Crystal, Space group, System, Theory, r2SCAN+G0W0 band gap [eV], Smallest same-spin direct gap from G0W0 on top of r²SCAN [eV], Spin splitting of the conduction band edge (r2SCAN+G0W0) [eV], Energy separation between the spin-up and spin-down valence band maxima in single-shot GW starting from r2SCAN [eV]
MgVO3, "Cmcm, #63", start: r²SCAN, G0W0@r2SCAN, 3.59, 3.60, 0.00, 0.00